DFT results

r²SCAN ΔSCF run on AlAs, tellurium–silicon defect pair (TeAs–SiAl), charge 0, atom: Te with 3 Al at 2.63 to 2.64 Å, part of the defect (remark: such values missed their lab check, which had only other elements; one k-point can split like atoms by about 0.3 eV) finished: ΔEB(Te 3d) relative to Te_As (q = +1) = -0.94 eV, initial-state component of the Te 3d XPS chemical shift, referenced to tellurium substituting for arsenic in the +1 charge state = -0.99 eV, final-state component of the Te 3d CLS (vs. Te_As with q = +1) = 0.05 eV